Simulation summary

r2SCAN+rVV10 run on SiO2(101) (α-cristobalite, 4.9 single silanols/nm²), band of the O-H stretch of OH bonded to Hf and Si (one mode per cell) at the reacting site after the step Hf-O-H* + Ti(OMe)4 → Hf-O-Ti(OMe)3* + MeOH (earlier: HfCl4 binds at O-H and loses Cl as HCl, then H2O replaces the grafted group's Cl with OH, releasing HCl (three times)), lateral cell size 1.6 nm² (remark: such values missed their lab check in r2SCAN+rVV10; the product may have lower forms) finished: harmonic frequency = 3706 cm^-1, band position with Morse anharmonic correction = 3515 cm^-1, harmonic wavenumber with deuterium substituted for hydrogen = 2698 cm^-1